| crystal | space group | system | theory | remark | formation energy [eV atom⁻¹] | observed |
|---|---|---|---|---|---|---|
| orthorhombic AgSn<sub>2</sub>Te<sub>3</sub> | Immm, No. 71 | - | PBEsol | - | -0.2 | - |
| MgCuZn4O6 | P3 | - | LDA | doubtful: it includes the strain energy of another functional's geometry | -1.7 | - |
| rhombohedral MgInGaSiO<sub>6</sub> | R3, No. 146 | - | MACE-MPA-0 (machine-learned potential) | - | -2.3 | - |
| rhombohedral Cr<sub>3</sub>Ru<sub>4</sub>Zn | R-3m, No. 166 | - | PBEsol | - | 0.1 | - |
| monoclinic ordered SnS<sub>1.5</sub>Se<sub>0.5</sub> | C2/m, No. 12 | - | r²SCAN+rVV10 | doubtful: it includes the strain energy of another functional's geometry | -0.6 | - |
| Ag2TiF6 | P-31m | - | PET-MAD-S 1.6+D3(BJ) (machine-learned potential) | - | -2.6 | - |
| rhombohedral ordered Sn<sub>3.5</sub>Si<sub>2.5</sub>Pb | R3m, No. 160 | - | LDA | doubtful: it includes the strain energy of another functional's geometry | 0.2 | - |
| orthorhombic Nb<sub>6</sub>MoPd | Cmmm, No. 65 | - | HSE06 | doubtful: it includes the strain energy of another functional's geometry | -0.2 | - |
| monoclinic Ba<sub>2</sub>MnB<sub>2</sub>O<sub>6</sub> | C2/m, No. 12 | spins ferromagnetic | HSE06 | doubtful: it includes the strain energy of another functional's geometry | -2.7 | - |
| monoclinic HfVSe<sub>2</sub>Te<sub>2</sub> | Cm, No. 8 | - | rVV10 | - | -0.7 | - |
| tetragonal Co<sub>5</sub>Ni<sub>4</sub> | I4/mmm, No. 139 | - | BEEF-vdW | doubtful: it includes the strain energy of another functional's geometry | 0.0 | - |
| Y2Pt6B | Fm-3m | - | HSE06 | - | -1.1 | - |
| tetragonal Zr<sub>3</sub>Ga<sub>2</sub> | P4/mbm, No. 127 | - | PET-OMAD-S (machine-learned potential) | - | -0.6 | - |
| BaNa4Y4 | I4/mmm | - | PBEsol | - | 0.3 | - |
| orthorhombic YSc<sub>2</sub>Sn<sub>4</sub> | Immm, No. 71 | - | PBEsol | - | -0.6 | - |
| cubic BeCd<sub>3</sub>S<sub>4</sub> | P-43m, No. 215 | - | PET-MAD-S 1.6 (machine-learned potential) | - | -0.9 | - |
| Ge4SnSTe2Se2 | C2/m | - | AM05 | doubtful: it includes the strain energy of another functional's geometry | -0.2 | - |
| trigonal Ti<sub>2</sub>TaSe<sub>2</sub>Te<sub>4</sub> | P3m1, No. 156 | - | PBEsol | doubtful: it includes the strain energy of another functional's geometry | -0.7 | - |
| LiNi4Sb2 | R-3m | - | HSE06 | - | -0.2 | - |
| BaSrGa2F10 | C2 | - | PET-MAD-S 1.6 (machine-learned potential) | - | -3.5 | - |
| cubic Ba<sub>2</sub>UMnO<sub>6</sub> | Fm-3m, No. 225 | - | r2SCAN | - | -3.2 | - |
| monoclinic ordered AgSr<sub>0.5</sub>Ca<sub>0.5</sub>MgSiN<sub>3</sub> | C2, No. 5 | - | LDA | doubtful: it includes the strain energy of another functional's geometry | -1.1 | - |
| rhombohedral Cd<sub>2</sub>BO<sub>3</sub>F | R-3c, No. 167 | - | r2SCAN | - | -1.9 | - |
| tetragonal TaRhCoZn | I-4m2, No. 119 | - | HSE06 | doubtful: it includes the strain energy of another functional's geometry | -0.3 | - |
| rhombohedral Y<sub>5</sub>N | R-3m, No. 166 | - | r²SCAN+SOC | doubtful: it includes the strain energy of another functional's geometry | -0.6 | - |
| tetragonal Fe<sub>3</sub>ZnCd<sub>2</sub> | P4/mmm, No. 123 | - | LDA | - | 0.3 | - |
| IrSn | R-3m | - | PET-OMAD-S (machine-learned potential) | - | 0.1 | - |
| monoclinic ordered Hf<sub>0.5</sub>Ti<sub>0.5</sub>Si<sub>0.5</sub>Ge<sub>0.5</sub> | P2<sub>1</sub>/m, No. 11 | - | optB88-vdW | - | -0.6 | - |
| tetragonal manganese distannide | I4/mcm, No. 140 | - | PBEsol | - | -0.1 | formation enthalpy = -27.4 kJ/mol (tetragonal, 298 K) |
| tetragonal Ca<sub>2</sub>LuNi<sub>7</sub>P<sub>3</sub> | I-4m2, No. 119 | - | HSE06 | - | -0.7 | - |
| trigonal SrRhO<sub>6</sub>Br | P312, No. 149 | - | HSE06 | doubtful: two programs disagree under PBEsol | -0.8 | - |
| rhombohedral Y<sub>3</sub>AlTe<sub>6</sub> | R-3, No. 148 | - | MACE-MPA-0 (machine-learned potential) | - | -1.1 | - |